Computed values

When orthorhombic calcium niobium oxide CaNb2O4 (space group Pbcm, No. 57) is calculated with r2SCAN meta-GGA, the shear elastic modulus is 88 GPa and the Young's modulus of elasticity is 224 GPa.
We ran r²SCAN, Reuss's bound at 300 K on orthorhombic LaTaO4 (lanthanum tantalate) (space group Cmc21, No. 36) and found that its r2SCAN Reuss-averaged bulk modulus at room temperature is 121.9 GPa.